Simulation summary

At the r²SCAN+rVV10 level, ScTe₃ (P2₁/m) shows a Sc 3d PDOS per atom integrated over occupied states of 1.8, a Sc 3d-band center vs. E_F (occupied states) of -1.84 eV, a Te 5s PDOS per atom integrated over occupied states of 1.9, a Te 5s-band center vs. E_F (occupied states) of -10.88 eV, a Te 5p PDOS per atom integrated over occupied states of 4.3 and a Te 5p-band center vs. E_F (occupied states) of -2.46 eV.
According to r²SCAN+rVV10, Tl₂BaSn₂Se₄ (C2/m) has a formation energy of -0.84 eV per atom.
According to r²SCAN+rVV10, C₂₆H₃₄N₈NiO₆S₂ (P1̄) has an average Bader charge of N of -0.88 e, an average Bader charge of H of 0.10 e, an average Bader charge of Ni of 1.33 e, an average Bader charge of C of 0.26 e, an average Bader charge of O of -0.77 e and an average Bader charge of S of 0.13 e.
According to r2SCAN meta-GGA, Y6Rh5Cu (Cmmm) has an unscreened intraband plasma energy of 4.15 eV, a minimum unscreened ħω_p over polarizations of 3.86 eV, a first (lowest) plasmon energy of 10.42 eV, a negative of the ratio of the real to the imaginary part of the permittivity at 633 nm of 0.53, a fraction of incident sunlight absorbed by an opaque specimen of 40 % and a daylight transmission at 10 nm thickness of 45 %.
At the r2SCAN meta-GGA level, SrCuIn (C2/m) shows an absorption cross section per unit volume of a small sphere in water from 400 to 700 nm of 26 μm²/μm³ and an absorption cross section per unit volume of a small sphere in water from 700 to 1350 nm of 5.1 μm²/μm³.
According to HSE06 hybrid DFT, LaBr₂F (R3m) has a calculated band gap E_g of 4.90 eV.
At the HSE06 hybrid DFT level, Li2InSbBr6 (R-3) shows a calculated smallest direct band-gap energy E_g,dir of 2.51 eV, a bandgap calculated with spin–orbit coupling (SOC) of 2.23 eV and a calculated min. direct gap (incl. SOC) of 2.23 eV.
At the r2SCAN meta-GGA level, TiNbVAl (F4̄3m) shows a saturation magnetization of 0.18 T and an electron spin polarisation at ε_F of -99 %.
According to r2SCAN meta-GGA, FeCo₂AlC (P4/mmm) has a Re(ε) at 633 nm of 0.36 and an imaginary part of the dielectric constant at a wavelength of 633 nm of 18.
At the r²SCAN+rVV10 level, C22H24Cd2N10O12S2 (P-1) shows an elastic stiffness C44 of 7.6 GPa, an elastic stiffness C55 of 3.8 GPa, an elastic stiffness C66 of 9.6 GPa, an elastic stiffness C14 of 0.2 GPa, an elastic stiffness C15 of -0.8 GPa and an elastic stiffness C16 of -1.8 GPa.
At the r2SCAN meta-GGA level, the 99Ru Mössbauer spectrum of Zr3Ru2Si4 (C2/m) shows a Ru IS vs. Ru metal of -0.23 mm/s, a Ru quadrupole interaction eQV_zz of 0.40 mm/s, an electric field gradient V_zz at Ru of 5.10 ×10²¹ V/m² and a η_Q(Ru) of 0.58.
According to r2SCAN meta-GGA, Na₂CaBiH (P4/mmm) has a calculated min. direct gap (incl. SOC) of 1.20 eV.